Calculated properties

[HISS] O vacancy near the amorphous Al₂O₃/amorphous In₃GaZn₂O₈ interface, 1.4 Å into the amorphous Al2O3 from interface 2, total charge 0, reaction: the O vacancy + H2 → 2 H on its cations (remark: one path at one site in one model; the reactants have a lower arrangement; not checked against measurements): forward energy barrier = 0.88 eV, EFS − EIS = -1.64 eV
[transition-state theory on optB88-vdW//r2SCAN+rVV10 (no better than guessing on published processes)] bare W(110) versus amorphous Si3N4 with 4.3 NH2 and 4.3 NH per nm², initial uptake of bis(tert-butylimido)bis(dimethylamido)molybdenum after the inhibitor acetylacetone (enol) (100 Pa; a layer with a one-molecule gap in each cell wherever it stays), precursor at 10 Pa (remark: r2SCAN+rVV10 missed its lab check on sticking probabilities; first steps on ideal surfaces, not a film's selectivity; one patch of a glass that a learned potential made; the limits are for a further step that takes 1 s or no time; the slab has a lower form; this approach missed its lab check on selectivity; uptake on W(110) may be too low): lower bound on the orders of magnitude by which uptake is faster on W(110) than on Si₃N₄ at 150 °C = 17.7, lower bound on the orders of magnitude by which uptake is faster on W(110) than on Si₃N₄ at 250 °C = 11.6, lower bound on the orders of magnitude by which uptake is faster on W(110) than on Si₃N₄ at 350 °C = 7.4, upper bound of log_10(r_W(110)/r_Si₃N₄), r = uptake rate, at 150 °C = 22.3, upper bound of log_10(r_W(110)/r_Si₃N₄), r = uptake rate, at 250 °C = 17.7, upper bound of log_10(r_W(110)/r_Si₃N₄), r = uptake rate, at 350 °C = 14.7
[HSE06 hybrid DFT] Sc₂RuSi₂ [#12], r2SCAN-relaxed structure, b < c < a: ρλ product (constant mean free path, from the direction-averaged conductivity) = 49.7 ×10⁻¹⁶ Ω m²
[r2SCAN-D4//ωB97X-D3(BJ)] gas-phase dissociative electron attachment e⁻ + Zr(MeCp)(OMe) → Zr(MeCp) + OCH3⁻ (remark: not checked against measurements; a ground state's spin is unsure): Eth (thermochemical, 0 K) = 3.59 eV
[transition-state theory on HSE06-D3(BJ)//r2SCAN+rVV10] adsorbate-free α-Al₂O₃(0001), etch step *Al + *OH + HCl(g) → *Al-Cl + H2O(g) (HCl turning OH into H2O; once the site has reacted with 1 HCl), surface area of 1.37 nm² per cell (remark: not checked against measurements; a barrierless path may exist; the barrier may be largely the molecule's release from another site; the products lie above the transition state): base-10 logarithm of the forward rate per unoccupied site in s⁻¹, from the gas at 1 Torr, 250 °C = 4.4, base-10 logarithm of the forward rate per unoccupied site in s⁻¹, from the gas at 1 Torr, 600 °C = 3.5, log10 of the first-order rate constant in s⁻¹ for reaction of the adsorbed reactant at 25 °C = 1.2, log10 of the first-order rate constant in s⁻¹ for reaction of the adsorbed reactant at 250 °C = 6.0, log10 of the first-order rate constant in s⁻¹ for reaction of the adsorbed reactant at 600 °C = 8.5
[DFT-LDA] wurtzite GaN with Sc on 8.33% of the cation sites, (0001) film at +1% biaxial strain, one quasi-random Ga44Sc4N48 cell, lowest unconstrained path found for polarization reversal in 48 formula units (remark: not checked against measurements): polarization switching barrier = 107.4 meV per formula unit
[HSE06 on r2SCAN geometries] amorphous indium zinc oxide with an atomic In:Zn ratio of 1:3, O atom (bonded to 1 In and 3 Zn at 1.93 to 2.20 Å), non-defective cell, melt-quench realization 4 (remark: such values missed their lab check; a learned potential made the glass): ¹⁷O quadrupolar coupling constant C_Q = 2.50 MHz
[r2SCAN meta-GGA] the Si vacancy on Si/Ta-terminated C40 TaSi2(11-20), ideal cut, lowest-energy termination (remark: not checked against measurements; its lowest form is Si vacancy plus Si on Ta's site plus Ta on Si's site; this ideal face wouldn't be stable in equilibrium): effective attempt frequency ν* (Vineyard) for migration along [001] = 25 THz, imaginary frequency of the transition state for diffusion along [001] (absolute value) = 2.3 THz
[r2SCAN+rVV10] HfCl4 adsorbed on bare RuO2(110), coverage 0.85 per nm², intact (remark: partly dissociated, with a bond stretched by over 18%; the slab's magnetism is unchecked; the slab's magnetism is probably much exaggerated): surface deformation energy = 0.96 eV, molecular deformation energy on adsorption = 3.96 eV, interaction energy between the distorted adsorbate and distorted surface = -8.23 eV, adsorption energy contribution from nonlocal vdW correlation = -0.72 eV, change in zero-point energy upon adsorption = 0.03 eV, top harmonic vibrational wavenumber of the adsorbate = 362 1/cm
[RPBE] isolated Cu adatom on strained Au(111) (in-plane εxx = εyy = −3%) (remark: not checked against measurements): lowest hopping diffusion barrier = 0.039 eV
[rev-vdW-DF2] CF₃C(O)₂CHC(O)CF₂O* dissociation to CF₃C(O)₂CHC(O)CFO* + F* at the (111) surface of copper (remark: not checked against measurements): ΔE of reaction with adsorbates at infinite separation = -0.57 eV
[transition-state theory on rev-vdW-DF2//r2SCAN+rVV10] bare TiSi₂(001) in the C54 phase, reaction Ru(tmm)(CO)3 → Ru(CO)3* + tmm* (Ru(tmm)(CO)3 = tricarbonyl(trimethylenemethane)ruthenium) at a full inhibitor layer of aniline (bound by aniline → C6H6N* + H*; 4.5 per nm²), cell footprint 1.57 nm², gas pressure set to 10 Pa (remark: not checked against measurements; from a constrained structure, not a true saddle; the final products' energy is unknown; the inhibitors move aside, over an unknown barrier; the slab has a lower form; with estimated vibrations): log10 of the net rate per site in s⁻¹ at 150 °C, ignoring competing reactions = -46.1, log10 of the net rate per site in s⁻¹ at 250 °C, ignoring competing reactions = -37.8, log10 of the net rate per site in s⁻¹ at 350 °C, ignoring competing reactions = -32.0
[DFT (PBEsol)] perovskite CaTiO₃:Mg (1 Mg_Ca per 8 f.u.), stress-free, space group Pm, pseudocubic axes a ≤ b ≤ c (remark: not checked against measurements; the cell is polar, so this may be a frozen ferroelectric's response; includes local shifts around the defects): ionic polarization calculated from formal charges = 13.5 μC cm⁻²
[detailed balance with unit sticking on RPBE//rev-vdW-DF2] AlBr2I adsorbed on Al-terminated Al3Ta(110) (remark: the same calculation in rev-vdW-DF2 missed its lab check on binding energies): log10 k_des(200 °C) in s⁻¹ = 2.0, log10 k_des(300 °C) in s⁻¹ = 4.6, log10 k_des(400 °C) in s⁻¹ = 6.4
[transition-state theory on optB88-vdW//r2SCAN+rVV10] a-Si₃N₄ slab terminated by NH₂ (4.3 nm⁻²) and NH (4.3 nm⁻²), reaction N-H* + Ru(dmbd)(CO)3 → N-Ru(CO)3(dmbd·H)* (Ru(dmbd)(CO)3 = tricarbonyl(2,3-dimethylbutadiene)ruthenium), cell footprint 1.16 nm², gas pressure set to 10 Pa (remark: r2SCAN+rVV10 missed its lab check on sticking probabilities; a lower path may exist; its edge-sharing tetrahedra may be unusually reactive; one patch of a glass that a learned potential made; the product can fall back, so it assumes a further step that takes 1 s; the slab has a lower form; with estimated vibrations): log10 of the net rate per site in s⁻¹ at 150 °C, ignoring competing reactions = -17.2, log10 of the net rate per site in s⁻¹ at 250 °C, ignoring competing reactions = -16.5, log10 of the net rate per site in s⁻¹ at 350 °C, ignoring competing reactions = -16.0, log10 of the net rate per site in s⁻¹ at 450 °C, ignoring competing reactions = -15.6
[r2SCAN meta-GGA] wurtzite GaN, W in an interstitial position (Wᵢ), M_tot = 1 μ_B at q = +5, M_tot = 0 μ_B at q = +4 (remark: an unsure charge correction; one charge would lose its carrier to a band; such values missed their lab check): Franck–Condon relaxation energy in charge state +5 after a vertical transition from charge state +4 = 0.63 eV, Huang–Rhys factor in charge state +5, starting from the geometry of charge state +4 = 15, effective phonon frequency ħΩ for charge state +5 in the +5/+4 configuration coordinate diagram = 36 meV, Franck–Condon relaxation energy in charge state +4 after a vertical transition from charge state +5 = 0.64 eV, Huang–Rhys factor in charge state +4, starting from the geometry of charge state +5 = 15, effective phonon frequency ħΩ for charge state +4 in the +5/+4 configuration coordinate diagram = 37 meV